* IrLa3Mg3Pd2 (P-62m, hexagonal): DFT (r2SCAN) field gradient Vzz (Ir) 3.69 ×10²¹ V/m², field gradient's asymmetry (Ir) 0.00, quadrupole coupling size (Ir) 72.7 MHz, highest NQR line (Ir) 36.4 MHz
* AuCaSi3Y (Fmmm, orthorhombic): DFT (r2SCAN) field gradient Vzz (Au) 25.8 ×10²¹ V/m², field gradient's asymmetry (Au) 0.02, quadrupole coupling size (Au) 341 MHz, highest NQR line (Au) 170 MHz
* orthorhombic antiperovskite Ca3OSi (Pnma, orthorhombic), O-site N, in the growth that favours it most: r2SCAN with HSE06 band edges (remark: Its formation energy is below zero at every Fermi level, so either the crystal takes up this defect in bulk, or a competing phase that would limit it isn't listed) formation energy with Fermi level at valence band top (charge 0) -0.13 eV, formation energy with Fermi level at valence band top (charge -1) -0.13 eV
* Br8Ce2InK (P2/m, monoclinic): hybrid DFT (HSE06) theoretical least direct gap 3.40 eV
* GaP3Sr3 (Cmce, orthorhombic): HSE06 + spin-orbit coupling undoped Seebeck coefficient (a, 600 K) -494 μV/K, undoped Seebeck coefficient (b, 600 K) -395 μV/K, undoped Seebeck coefficient (c, 600 K) -201 μV/K
* SrPt6Ga12 (R-3m): DFT (r2SCAN) field gradient Vzz (Pt) -4.53 ×10²¹ V/m², field gradient's asymmetry (Pt) 0.25
* As2Au2La (I4/mmm, tetragonal): DFT (r2SCAN) quadrupole coupling size (Au) 60.6 MHz, highest NQR line (Au) 30.3 MHz
* BaC2N2O2 (R-3c, rhombohedral), valence-band holes: r2SCAN + spin-orbit coupling (remark: The holes are so heavy that they may hop rather than move in bands, which the calculation assumes) highest power factor over relaxation time (600 K) 4.7 ×10¹⁰ W/(m K² s), highest power factor over relaxation time (900 K) 4.3 ×10¹⁰ W/(m K² s)
* I-4 Cu2ZnSnSe4(100) on P-4m2 InGaAs2(001) [zincblende (100)]: r2SCAN+rVV10 with HSE06 band edges valence offset (film less substrate) 0.03 eV, conduction offset (film less substrate) 0.20 eV
* α-AlBaCaF7, valence-band holes: r2SCAN + spin-orbit coupling (remark: The holes are so heavy that they may hop rather than move in bands, which the calculation assumes) highest power factor over relaxation time (300 K) 1.0 ×10¹⁰ W/(m K² s), highest power factor over relaxation time (600 K) 0.70 ×10¹⁰ W/(m K² s), highest power factor over relaxation time (900 K) 1.2 ×10¹⁰ W/(m K² s)
* V2AuGa (P4/mmm): DFT (r2SCAN) quadrupole coupling size (Au) 424 MHz, highest NQR line (Au) 212 MHz
* Cu3Pt2Zn8 (C2/m, monoclinic): DFT (r2SCAN) field gradient Vzz (Pt) 24.7 ×10²¹ V/m², field gradient's asymmetry (Pt) 0.37
* Ag4AuBi (Pmma, orthorhombic), Mössbauer hyperfine parameters of 197Au: DFT (r2SCAN) quadrupole splitting (Au) 0.65 mm/s, field gradient Vzz (Au) 6.17 ×10²¹ V/m², field gradient's asymmetry (Au) 0.01
* P-62m Pd2Si(10-10) on I41/amd YVO4(100): r2SCAN+rVV10 interface dipole 0.28 eV
* Ba2F2MnTe2 (P-4m2, tetragonal): r2SCAN + spin-orbit coupling orbital moments (spins along c, Mn) 0.031 μB, orbital moments (spins along a, Mn) 0.030 μB
* scheelite-type YVO4 (I41/a), Y on V's site, in the growth that favours it most: r2SCAN with HSE06 band edges formation energy with Fermi level in mid gap 2.98 eV
* Ba8PdSn2 (C2/m, monoclinic), Mössbauer hyperfine parameters of 119Sn: DFT (r2SCAN) field gradient's asymmetry (Sn) 0.80
* Ba2O6SeSr (Fm-3m, cubic), Sr self-interstitial, in the growth that favours it most: r2SCAN with HSE06 band edges (remark: further charges may be stable) formation energy with Fermi level at valence band top (charge +2) 2.33 eV, formation energy with Fermi level at valence band top (charge +1) 5.29 eV
* Pt2Y3Zn3 (P-62m, hexagonal): DFT (r2SCAN) field gradient Vzz (Pt) 31.6 ×10²¹ V/m², field gradient's asymmetry (Pt) 0.00
* Al8Ir2Si (C2/m, monoclinic): DFT (r2SCAN) mean Bader charge (Ir) -5.57 e
* Cr2K2S6Ti (C2/m, monoclinic): r2SCAN shifted to the HSE06 gap direct absorption at 589 nm 12 per μm
* chalcopyrite MgGeAs2(001)/tetragonal CdSnP2(100) heterojunction, coincidence cell 3: hybrid DFT (HSE06) (remark: not checked against measurements) valence offset (film less substrate) 0.20 eV
* AlBiS5Sr2 (Cmc21, orthorhombic): DFT (r2SCAN) rms displacement along one axis at 298 K (Sr) 0.110 Å, rms displacement along one axis at 298 K (Bi) 0.099 Å, rms displacement along one axis at 298 K (Al) 0.095 Å, rms displacement along one axis at 298 K (S) 0.103 Å
* FeLi6O6 (R-3, rhombohedral): hybrid DFT (HSE06) sizes of the largest moments within atomic spheres (Fe) 2.75 μB, sizes of the largest moments within atomic spheres (O) 0.44 μB